DFT results

DFT-PBEsol predicts that Pb3 S1 Se2 Sn1 Te1 [Pmm2] has a maximum zone-centre phonon frequency ω_max of the modelled cell of 175.7 cm^-1. MACE-MPA-0 (machine-learned potential) predicts that ordered In0.5Ga0.5As [Cm] (+1.5% biaxial strain in the (001) plane, other dimensions held) has an energy difference ΔE with respect to the unstrained lattice of 4.415 meV per atom and a ⟨σ∥⟩ (tension positive) of 1.705 GPa. MACE-MPA-0 (machine-learned potential) predicts that ordered Ba0.5Sr0.5Ga2O4 [P-31m] has an elastic modulus C44 of 37.58 GPa, a Hill-averaged Poisson ratio of 0.320, a speed of sound (longitudinal, polycrystalline) of 5.218 km/s, an aggregate shear-wave velocity VS of 2.686 km/s and a θD from the mean sound velocity of 361.8 K. DFT (LDA) predicts that Ba2RuZnO6 [Fm-3m] (remark: not the ground state) has a DOS within ~0.2 eV of EF of 0.599 states/eV per atom, a DOS spin polarization near EF of 64.42 % and a maximum site-projected spin moment of 1.058 μ_B. DFT-r2SCAN gives Cu4 Mg2 Pt1 Ru1 [I4/mmm] a total magnetic moment per atom of 0.14 μB/atom. DFT-r2SCAN gives Hg2 Pb3 Se1 Te4 [R-3m] a lowest zone-center optical phonon frequency (negative if imaginary) of -48.76 cm^-1. HSE06+D3(BJ) predicts that 1T-vanadium diselenide (+3% shear strain between [1-100] and [11-20]) has a computed band-gap energy of 0.00 eV. PBEsol+SOC predicts that Co1 Fe1 Ni4 Ta2 [Cmmm] (remark: doubtful: it includes the strain energy of another functional's geometry) has a ΔE_mix vs. I4/mmm TaCoNi2 and I4/mmm TaFeNi2 of 5.908 meV per atom.